HSE06 on r²SCAN+rVV10 geometries predicts that a free-standing (001) film of 6 cation layers cut from tetragonal (P42/nmc) ZrO2 (indexed on a 3.6 × 3.6 × 5.2 Å cell, with 2 × (O added as a peroxide) on each face per 26 Å² cell) (remark: this method missed its lab check; the k-mesh can miss a band edge) has an ionization energy (IE) from the bulk VBM to the mean vacuum level of the two faces of 9.13 eV.

r²SCAN+rVV10 gives an antipolar Pbca Hf0.5Zr0.5O2 (100) slab in vacuum (6 cation layers) (4 H2O adsorbed on each side of the slab per 27 Å² cell, Hf and Zr on alternating planes, indexed to a 10.0 × 5.2 × 5.1 Å bulk cell) (remark: not checked against measurements; some molecules are loosely bound and turn easily; sensitive to the arrangement of H; the k-mesh can miss a band edge) an ionization energy averaged over both surfaces of 7.75 eV, an Eea averaged over the two sides of 3.34 eV and a computed band gap (counting any surface states) of 4.4 eV.

r²SCAN+rVV10 predicts that a slab model of the monoclinic HfO2 (111) surface (P21/c, free-standing, 5 cation layers) (1 HF adsorbed on each surface per 49 Å² cell) (remark: not checked against measurements; sensitive to the arrangement of H; the k-mesh can miss a band edge) has an ionization energy averaged over both surfaces of 7.65 eV, an Eea averaged over the two sides of 2.98 eV and a computed band gap (counting any surface states) of 4.7 eV.